DFT results

HfTi3O8 in C222 by r2SCAN → E_f -3.49 eV per atom
Fe2CoNiB4 in Pm by PET-OMat-S (machine-learned potential) → E_f -0.34 eV per atom
Ga4TeSe2S in P3m1 by PBEsol+D3(BJ) (remark: doubtful: it includes the strain energy of another functional's geometry) → E_f -0.46 eV per atom
Si5Ge11 in P3m1 by LDA → E_f 0.03 eV per atom
Li4AuInGe2 in R-3m by PET-OMat-S (machine-learned potential) → E_f -0.32 eV per atom
Li₃Fe₃NiO₈ in R3̄m by PBEsol (remark: doubtful) → E_f -1.52 eV per atom
PbVO2Se in P4/mmm by PBE → E_f -1.20 eV per atom
Y₃Sc₄InN₈ in Pmmm by LDA (remark: doubtful: it includes the strain energy of another functional's geometry) → E_f -1.86 eV per atom
MgGe2SnO5 in P3m1 by rVV10 → E_f -1.51 eV per atom
ZrTi₂O₆ in C222 by PBE → E_f -3.10 eV per atom
wurtzite gallium monoarsenide in P6₃mc by RPBE → E_f -0.37 eV per atom [measured: GaAs (F-43m): formation enthalpy -71 kJ/mol (298 K)]
ordered PbS₀.₅Se₀.₅ in P4/mmm by LDA → E_f -0.55 eV per atom
LiAgTe in P4/nmm by PBEsol → E_f -0.45 eV per atom
HgSbS₂ in R3̄m by rVV10 (remark: doubtful: it includes the strain energy of another functional's geometry) → E_f -0.19 eV per atom
AuSbAsBr in R3m by PET-MAD-S 1.6 (machine-learned potential) → E_f 0.02 eV per atom
Ge₅Si₉ in R3m by PBE → E_f 0.02 eV per atom
LiCuCl2 in P4/mmm by PBE → E_f -1.04 eV per atom
ordered Ni₂Si₀.₂₅Ge₀.₇₅ in P6̄m2 by SevenNet-0 (machine-learned potential) → E_f -0.34 eV per atom
3C-SiC in F-43m by PW91 (remark: doubtful: it includes the strain energy of another functional's geometry) → E_f -0.28 eV per atom [measured: formation enthalpy -65.3 kJ/mol (β, cubic, 298 K)]
Ge₂Bi₂SeTe₄ in Cm by r2SCAN (remark: doubtful: it includes the strain energy of another functional's geometry) → E_f -0.09 eV per atom
Cd₂PbGeAs₄ in I4̄ by LDA (remark: doubtful: it includes the strain energy of another functional's geometry) → E_f 0.02 eV per atom
Ta3VO10 in Pm by vdW-DF-C09 → E_f -2.88 eV per atom
ZnTe in F-43m by PBE → E_f -0.47 eV per atom [measured: formation enthalpy -120 kJ/mol, or -0.624 eV/atom (zincblende (B3), 298 K)]
ordered InP₀.₄As₀.₆ in Imm2 by optB88-vdW (remark: doubtful: it includes the strain energy of another functional's geometry) → E_f -0.21 eV per atom
CoAgAlSb in Pmn2₁ by r²SCAN+rVV10 (remark: doubtful: it includes the strain energy of another functional's geometry) → E_f 0.14 eV per atom
titanium orthosilicate (TiSiO₄) in F4̄3m by SevenNet-l3i5+D3(BJ) (machine-learned potential) → E_f -2.84 eV per atom
La₄Mn₃NiSi₄ in Pmm2 by PW91 (remark: doubtful: it includes the strain energy of another functional's geometry) → E_f -0.50 eV per atom
BaPd2Sb2 in P4/mmm by vdW-DF-C09 → E_f -0.68 eV per atom
Ta₃NiSi₄ in Pm by vdW-DF-cx (remark: doubtful: it includes the strain energy of another functional's geometry) → E_f -0.35 eV per atom
TiVSi₂ in Pmmm by PBEsol (remark: doubtful: it includes the strain energy of another functional's geometry) → E_f -0.49 eV per atom
ScGa₃B₃ in R3m by MACE-MPA-0 (machine-learned potential) → E_f 0.23 eV per atom
AlB₅P₆ in Amm2 by PBE (remark: doubtful: it includes the strain energy of another functional's geometry) → E_f 0.15 eV per atom